{"compound": "the gas-phase ion-pair formation e⁻ + GaMe3(SMe2) → GaMe2(SMe2)⁺ + CH3⁻ + e⁻", "method": "PBE0-D3(BJ)//ωB97X-D3(BJ)", "remark": "not checked against measurements", "thermochemical threshold energy at 0 K [eV]": 8.13}